Within r2SCAN-L, Ba3TiSn2O9 in P-3m1, #164 is found to have a volume per atom of 14 Å³/atom.

Within OFR2, Y2Rh3Cu in R-3m, #166 is found to have a near-Fermi-level density of states (DOS, window half-width ≈ 0.2 eV) of 0.737 states/eV per atom.